Calculated properties

HSE06 hybrid DFT run on wurtzite GaN [P63mc], Zn_Ga-Mg_Ga, charge -1, spin 1/2, about C1 symmetry finished: total net spin on gallium atoms = -0.02 electrons, total net spin on magnesium atoms = 0.01 electrons, total net spin on nitrogen atoms = 0.96 electrons, total net spin on zinc atoms = 0.04 electrons
PBEsol on HSE06 geometries run on zinc-blende GaP [F-43m], O on P's site next to a vacancy of Ga, charge -1, spin 1/2, about C1 symmetry finished: total net spin on gallium atoms = 0.14 electrons, total net spin on oxygen atoms = 0.00 electrons, total net spin on phosphorus atoms = 0.86 electrons